DFT results

Crystal	Symmetry	Case	Theory	Remark	Result
copper	Fm-3m, cubic	free-standing (110) nanofilm (thickness 1.14 nm), thickness: 9 atomic layers, adsorbate: F (ordered, top side only), coverage: 5.5 atoms/nm²	RPBE on rescaled r2SCAN geometries	-	density of states at the Fermi level (per atom of the conductor) 0.339 states/(eV atom)
the gas-phase abstraction Ni(Me-amd)2 + H → Ni(CH3NC(CH2)NCH3)(Me-amd) + H2	-	Me-amd: N,N'-dimethylacetamidinate	ωB97M-V//ωB97X-D3(BJ)	this method missed its lab check on transition metals' reaction enthalpies	reaction enthalpy at 298 K -23.5 kJ/mol; Gibbs energy of reaction at 100 °C and 1 bar -34.4 kJ/mol; Gibbs energy of reaction at 200 °C and 1 bar -37.7 kJ/mol; Gibbs energy of reaction at 300 °C and 1 bar -41.1 kJ/mol; Gibbs energy of reaction at 400 °C and 1 bar -44.6 kJ/mol